formula, space group, case, functional, remark, Fermi contact hyperfine parameter a of ¹¹⁵In [MHz], b(¹¹⁵In) (A∥ = a + 2b) [MHz]
bixbyite indium sesquioxide, -, "indium monovacancy (VIn), charge -2, spin 1/2, on the In site with 6 O at a mean 2.19 Å, about C1 symmetry, nucleus: In with 6 O at 2.09 to 2.28 Å, 4.91 Å from the atom with the most spin", r²SCAN on HSE06 geometries, this charge is never the stable one; the isotropic part lacks core polarization, -42.8, 0.95
monoclinic IGZO (InGaZnO4), "P2/m, monoclinic", "pair made of an indium monovacancy and an oxygen monovacancy (VIn–VO), Ga and Zn ordered in rows, charge 0, spin 1/2, on the In site with 6 O at a mean 2.19 Å and the O site with 3 In and 1 Zn at a mean 2.12 Å, about Cs symmetry, nucleus: In with 6 O at 2.12 to 2.28 Å, 3.99 Å from the atom with the most spin, mean of 2 alike", PBEsol on HSE06 geometries, the isotropic part lacks core polarization, -13.1, 0.15